Simulation summary

[PBE0-D3(BJ)/SMD//B3LYP-D4 with no outer waters] the aqueous conversion of [Ce(C8H4O4)(H2O)8]⁺ (tricapped trigonal prismatic, doublet, ligand bound by 1 carboxyl O) to [Ce(C8H4O4)(H2O)6]⁺ (square antiprismatic, doublet, ligand bound by 2 carboxyl O), balanced by liquid water; ligand, in any protonation state: phthalate (remark: not checked against measurements): standard-state Gibbs free energy change (25 °C) = -16.7 kJ mol⁻¹
[PBEsol ΔSCF on r²SCAN+rVV10 geometries] bare Rh(111), F atom (bonded to C; F-C 1.38 Å; one of 2 alike) of intact adsorbed hexafluorobutadiene, coverage 1.01 per nm² (remark: not checked against measurements): E_B(F 1s) plus adsorbate-free surface work function, minus E_B of F bonded to C in gaseous C4F6 (F–C 1.35 Å) = -3.68 eV
[hybrid DFT (HSE06)] zinc-blende GaSb (space group F-43m), Sc on Ga's site, in its lowest form at each charge (remark: not checked against measurements): relaxation volume in charge state 0 = 15.2 Å^3, slope of the defect formation energy versus biaxial strain in the (001) plane (tensile positive) for charge state 0 = -59 meV/%, dE_f/dε (uniaxial stress ∥ [110], tensile ε > 0, q = 0) = -28 meV/%
[r²SCAN ΔSCF] zincblende gallium phosphide, Si_Ga–Cd_Ga pair, charge 0, atom: Cd with 4 P at 2.49 to 2.53 Å, part of the defect (remark: such values missed their lab check, which had only other elements; one k-point can split like atoms by about 0.3 eV): Cd 3d BE shift referenced to the cadmium-on-gallium defect with charge -1 = 0.35 eV, initial-state Cd 3d binding-energy shift with respect to the Cd_Ga defect with charge -1 = 0.35 eV, core-hole screening contribution to the Cd 3d binding-energy shift with respect to substitutional Cd_Ga with charge -1 = 0.00 eV
[DFT (r2SCAN)] amorphous In-Ga-Zn-O (In:Ga:Zn = 1:1:2), O atom (bonded to 2 In, 1 Ga and 1 Zn; 2.91 Å from the defect) at an O vacancy (charge 0; the missing O was bonded to 1 Ga and 3 Zn; nearest metals Ga at 1.4 Å, Zn at 1.7 Å, Zn at 1.7 Å, Zn at 2.3 Å and Zn at 3.3 Å) (remark: not checked against measurements; a learned potential made the glass; with the core hole its sign may differ): initial-state contribution to the O 1s binding energy shift from the average over O atoms in the defect-free film = -0.04 eV, initial-state ΔBE(O 1s) vs. the same atom without the defect = -0.10 eV
[LC-ωPBE-D3(BJ)/SMD//B3LYP-D4] Si–O bond cleavage in Si(OH)3-OSn(OH)3 (tin silicate cluster model) by OH⁻ in aqueous solution, 3 further explicit waters, etchant at 1 mol/L, associative path (remark: this method missed its lab check; the metal has fewer neighbors than in many solids, so may react far more easily than its film; the metal may hold too few waters; forms with a further bridge, which can be much lower, were left out): largest free energy barrier at 25 °C measured from the reactants or any preceding minimum = 71.0 kJ mol⁻¹, log10 of the reaction rate per bond in 1/s from the Eyring equation at 25 °C with 1 M etchant = 0.3
[DFT (r2SCAN)] H_i near SiO2/4H-SiC on the polar (0001) and (0001̄) faces (model 3), 0.1 Å into the amorphous SiO2 from interface 2, the C face, (000-1), of 4H-SiC against SiO2, bonded to 1 C at charge +1, bonded to 1 Si at charge -1, Fermi level at the VBM of 4H-SiC, against H2 molecules (remark: one site in one model; its depth differs with its charge; not checked against measurements): defect formation energy in charge state -1 = 3.31 eV
[hybrid DFT (HSE06)] interstitial O near the Si(001)/HfO2 interface, 0.6 Å into the Si from interface 2, the lower (001) face of Si against HfO2, bonded to 2 Si at charge 0, bonded to 1 Hf + 1 Si at charge -2 (remark: one site in one model; a metastable level; includes a wider rearrangement of the stack; its rebonding leaves an atom further out short of a bond; the defect moves or rebonds away from this site; its depth differs with its charge; this method missed its lab check; includes rebonding): ΔQ between the relaxed geometries of charge states -1 and -2 = 13.9 amu^½ Å
[ωB97X-D3(BJ)] transition state of the gas-phase ligand exchange SiH(CH3)2(N(CH3)2) + BH3 → SiH2(CH3)(N(CH3)2) + BH2CH3, singlet path: imaginary frequency magnitude = 275 cm-1, bond length d_Si–B of the additional bond between the two reacting species = 2.46 Å, Mayer bond order of the additional Si–B bond between the two reactants = 0.20, Σq_Hirshfeld (atoms of reactant 1) = 0.22 e
[DFT (LDA)] bilayer of H-WSeTe (Te-W-Se from the bottom) on H-WSeTe (Se-W-Te from the bottom) in AbA BaB stacking, sites lettered from the bottom, anions in capitals (remark: not checked against measurements): d_int (distance between the layers' facing atomic planes) = 3.337 Å, rigid-layer shear mode frequency = 20.1 cm-1, rigid-layer LBM frequency = 26.0 cm-1
[r²SCAN+rVV10] Si4O5N2 in non-crystalline form, one Cl2 molecule, at one cell's bottleneck, in a ring of 7 Si, 3 N and 4 O atoms, centred 2.13 Å from the nearest atom of the undisturbed glass, closest contact Cl to O 2.57 Å, at the transition state (remark: a learned potential made the glass; for the intact gas, which may also react with the glass): harmonic wavenumber ν̃ of the highest-frequency guest mode in a rigid glass matrix = 550 cm-1, 2nd highest harmonic frequency from the guest-only partial Hessian = 300 cm-1, rigid-host harmonic frequency ω of guest mode 3 (in descending order of frequency) = 290 cm-1, ω_harm of the guest (4th highest mode, fixed host) = 210 cm-1, ω_harm of the guest (5th highest mode, fixed host) = 120 cm-1
[PBEsol ΔSCF on r²SCAN+rVV10 geometries] fluorinated monoclinic HfO2(001), with 7.6 bridging F per nm², N atom (bonded to 2 C and Hf; one of 2 alike) of intact adsorbed Hf(NMe2)4, coverage 0.95 per nm² (remark: its lab check passed, but had no case like this; one of several forms of this termination; the surface is metastable, as it has a lower form): N 1s BE (vs. E_vac of the adsorbate-free surface, one-point calibration to experiment) = 403.45 eV
[DFT (r2SCAN)] θ-aluminum oxide (space group No. 12), point defect V_O, on the O site with 3 Al neighbours at a mean 1.79 Å, net spin 0 μB at charge 0 and 1 μB at charge -1 (remark: one charge would lose its carrier to a band; from an extrapolated curve; such values missed their lab check): lattice relaxation energy in charge state -1, starting from the relaxed structure of charge state 0 = 1.12 eV, electron–phonon coupling strength (Huang–Rhys factor) in charge state -1, from the geometry of charge state 0 = 17
[RPBE] 6-atom Bi cluster on the bare TiC(100) surface, unreacted with the surface (remark: the same calculation in r2SCAN+rVV10 missed its lab check; a larger cell may hold a lower, longer shape): E(heaped or upright) − E(flat-lying) = 0.53 eV
[DLPNO-CCSD(T)/CBS//B3LYP-D4 plus ωB97M-V/SMD solvation] reaction HF + Sn(OH)3(OSnF3) → SnF4 + Sn(OH)4 in aqueous solution, undissociated molecules at 1 mol/L in pure water, no explicit solvent (remark: checked against only a few measurements; the continuum hydrates HF too weakly): Gibbs free energy of reaction at 25 °C = -3.3 kJ mol⁻¹
[PBEsol ΔSCF on r²SCAN geometries] hafnon (hafnium silicate), F_O–Al_Si pair, charge 0, atom: F with 1 Al at 1.76 Å and 2 Hf at 2.18 to 2.43 Å, part of the defect (remark: such values missed their lab check, which had only other elements): F 1s BE shift referenced to the fluorine-on-oxygen defect with charge +1 = -1.10 eV
[RPA@PBEsol//r²SCAN+rVV10] rearranged m-ZrO2(001) slab with HF adsorbed on the bare surface at an areal density of 2.8 nm⁻², reaction HF(g) → HF(surface, split or whole), 1.07 nm² cell (remark: not checked against measurements; a rebuilt layer, which a real surface needn't reach): average reaction energy from zero to this coverage = -2.19 eV
[hybrid DFT (HSE06)] quartz (silica) (space group No. 154), Zr_Si–F_O pair, charge 0, spin 1/2, about C1 symmetry, nucleus: Zr with 3 O at 1.92 to 1.95 Å and 1 F at 2.24 Å, part of the defect and with the most spin (remark: hardly checked against measurements for such a metal; this charge is never the stable one; the orbital term is left out, and may be large; the isotropic part lacks core polarization): ⁹¹Zr anisotropic hyperfine coupling constant b (A∥ = a + 2b) = -15.5 MHz
[HSE06 on r²SCAN geometries] amorphous In-Zn oxide (In:Zn = 2:1), O atom (bonded to 4 In at 2.10 to 2.19 Å), defect-free, quenched sample 7 (remark: such values missed their lab check; a learned potential made the glass): nuclear quadrupole coupling constant C_Q of ¹⁷O = 1.74 MHz
[RPBE] Ru substituting for Al at the NiAl(110)/Ta-terminated WC-type TaN(0001) coincidence interface, one solute atom per 1.51 nm², matched at 13:20 surface cells, rotated by 16.1°, TaN strained by 1.5% and -0.6% (remark: not checked against measurements; an idealized interface, with no sites tried inside the TaN): E_seg,min (from a substitutional site in bulk NiAl, negative if bound) = -1.47 eV
[G0W0@ωB97X-D3(BJ)//ωB97X-D3(BJ)] gaseous PdMe2, name: dimethylpalladium (remark: not checked against measurements): negative of the energy of occupied level 7 relative to vacuum, counted from the highest, degenerate levels grouped = 14.1 eV, negative of the energy of occupied level 8 relative to vacuum, counted from the highest, degenerate levels grouped = 14.4 eV, negative of the energy of occupied level 9 relative to vacuum, counted from the highest, degenerate levels grouped = 21.6 eV
[rev-vdW-DF2] reaction Al(N(CH3)2)2(iPr-amd)* → Al(N(CH3)2)(iPr-amd)* + N(CH3)2* on Al/Cu-terminated θ-CuAl2(101), iPr-amd: N,N'-diisopropylacetamidinate: breaking Al-N bond distance at the TS = 2.68 Å, magnitude of the imaginary frequency at the transition state in the rigid-slab approximation = 70 cm-1, total net Bader charge of the adsorbed species in the TS geometry = -0.48 e, change in forward activation energy on including zero-point energy = -0.03 eV
[DFT (r2SCAN)] Be-doped AlAs (F-43m, 3.4×10²⁰ cm⁻³, 1.56% of Al sites substituted), periodic array of neutral dopants, at the undoped r2SCAN lattice, no spin-orbit coupling (remark: the same calculation in HSE06 missed its lab check): computed bandgap shift of the undoped host with the same number of holes and a uniform compensating background = 0.012 eV, optical effective mass of the undoped host with the same number of holes in a jellium background = 0.540 mₑ, unscreened free-carrier plasma energy of the dopant-free host under p-type jellium doping to the same carrier concentration = 0.934 eV
[optB86b-vdW on r²SCAN geometries] Ni2Al3 (space group No. 164), point defect Os_Ni, rich limits set by the pure elements or spontaneous vacancies, ignoring other compounds (remark: not checked against measurements): solution energy of Os under Ni-rich conditions, relative to bulk Os = 1.05 eV, solution energy of Os under Al-rich conditions, relative to bulk Os = -0.49 eV